{"formula": "silver impurity at the CSL Σ3 (112)[1-10] symmetric tilt boundary in face-centred cubic rhodium", "case": "one solute atom per 0.71 nm²", "xc": "RPBE", "remark": "only its sign in r2SCAN was checked against measurements", "Rice-Wang change in the work of separation per solute atom (negative if embrittling) (solute at its most stable site on either fracture surface) [eV]": -1.09}
{"formula": "Pb at the Σ3 (111)[1-10] symmetric tilt grain boundary in fcc Cu", "case": "one solute atom per 0.66 nm²", "xc": "r²SCAN", "remark": "only its sign was checked against measurements", "Rice-Wang change in the work of separation per solute atom (negative if embrittling) (solute at its most stable site on either fracture surface) [eV]": -2.41, "change in the work of separation per area (solute at its most stable site on either fracture surface) [J/m²]": -0.58}